- Zn2Ni3O8 (C2/m): strained cells' levels (r²SCAN, without spin-orbit coupling) electrons' deformation potential 3.0 eV
- Zr₆ON₄H₂ (#166): r2SCAN meta-GGA volume 11.3 Å³ per atom
- Li₄CoCuN₂ (#191): HSE06 hybrid DFT theoretical least direct gap 0.61 eV
- MgRhIn (#189), (112̄1) surface: r2SCAN meta-GGA surface energy 0.99 J/m²
- BaCu2GeTe4 (P3121), temperature: 300: r²SCAN+rVV10 lattice thermal conductivity in its best direction at 300 K by the Boltzmann equation in r2SCAN 1.05 W/(m K), mean lattice thermal conductivity with one isotope of each element at 300 K by the Boltzmann equation in r2SCAN 1.04 W/(m K), share of the heat-carrying phonons' scattering that is by four-phonon collisions at 300 K by the Boltzmann equation in r2SCAN 9.2 %, free path beyond which half of the heat is carried at 300 K by the Boltzmann equation in r2SCAN 49.5 nm, lattice thermal conductivity along a at 300 K by the Boltzmann equation in r2SCAN 1.03 W/(m K), lattice thermal conductivity along b at 300 K by the Boltzmann equation in r2SCAN 1.03 W/(m K)
- ScV2MoC3H (C2/m): r2SCAN meta-GGA bulk modulus 185 GPa
- Cu₄Pt₃O₈ (#166): r²SCAN+U shear modulus 40 GPa, Young's modulus 109 GPa
- Ca₇Pb₆La₂Ge₆Si₃O₃₄ (#174), temperature: 300: Boltzmann equation in r²SCAN mean lattice thermal conductivity at 300 K by the Boltzmann equation in r2SCAN 1.06 W/(m K), lattice thermal conductivity in its worst direction at 300 K by the Boltzmann equation in r2SCAN 0.97 W/(m K), ratio of the best direction's lattice thermal conductivity to the worst's at 300 K by the Boltzmann equation in r2SCAN 1.30, mean width of the phonons, as a share of their frequency, in r2SCAN at 300 K 3.6 %, share of the lattice thermal conductivity that is tunnelling between modes at 300 K by the Boltzmann equation in r2SCAN 39.63 %
- NaCr₂RhO₈ (#12): r²SCAN+U with independent particles and r²SCAN+U's gap, where absorption reaches 1 per μm (remark: by direct transitions alone, 0.27 eV above the indirect gap) photon energy at which absorption reaches 1 per μm 1.21 eV
- Ba₂CuO₃ (#63): an independent-particle absorption spectrum (r²SCAN+U) limiting solar efficiency of a film 100 nm thick 26.1 %
- Mo₂Ge₃Te (#8): HSE06 hybrid DFT density 8.40 g/cm³, energy above competing phases 207 meV/atom
- GaSiCN (#156): r2SCAN meta-GGA volume 10.8 Å³ per atom
- BaRu₂Ge₂ (#139): DFT (PBEsol) formation energy -0.45 eV per atom
- ZnAl₄As₄Se (#160): r2SCAN meta-GGA volume 22.9 Å³ per atom
- Bi₂PtTe₄ (#166): r²SCAN+D4 bulk modulus 37 GPa
- BiF₃ (bismuth trifluoride) (#194): r2SCAN meta-GGA density 8.57 g/cm³, cohesive energy 3.80 eV/atom [experimental value: BiF3 (cubic D03 type, Fm-3m): density 8.73 g/cm³; BiF3 (phase not stated): cohesive energy 3.47 eV per atom (heats of formation)]